DFT results

Within DFT-PBEsol, Zr randomly substituted for W in W in Im-3m, cubic (12.0 for every 100 atomic sites of the perfect crystal) is found to have a typical Zr–Zr nearest-neighbor distance of 2.99 Å, a typical d_NN(Zr→W) of 2.75 Å and a typical W–W nearest-neighbor distance of 2.70 Å.